First-principles data

With DFT-LDA, we obtain for CrWMo2O12 (P4) (remark: doubtful: it includes the strain energy of another functional's geometry) a formation energy referenced to the P4cc phases of WMoO6 and CrMoO6 of 25.69 meV per atom.